Calculations on PtTe [P4₂/mmc, No. 131] with r2SCAN+rVV10 yield a reflectance (450 nm) of 50 %, a reflectance (550 nm) of 50 %, a reflectance (633 nm) of 46 % and a reflectance (650 nm) of 45 %.